With vdW-DF3-opt2, we obtain for Pb4CuMg7 in Imm2 (intermediate pair) (remark: doubtful: it includes the strain energy of another functional's geometry) a binding energy Eb of the defect pair (negative for attraction) of 0.062 eV.
Calculations on Ni4Ti7Sc in Cm (near configuration) with SG4 (remark: doubtful: it includes the strain energy of another functional's geometry) yield a binding energy Eb of the defect pair (negative for attraction) of -0.388 eV.
Calculations on Ag2BC11F10 in Cm (well-separated dopants) with HSE06+D3(BJ) (remark: doubtful: it includes the strain energy of another functional's geometry) yield a binding energy Eb of the defect pair (negative for attraction) of 0.039 eV.
With hybrid DFT (HSE06), we obtain for Zn3Au2Cu16Pt3 in P1 (near configuration) (remark: doubtful: it includes the strain energy of another functional's geometry) a binding energy Eb of the defect pair (negative for attraction) of 0.090 eV.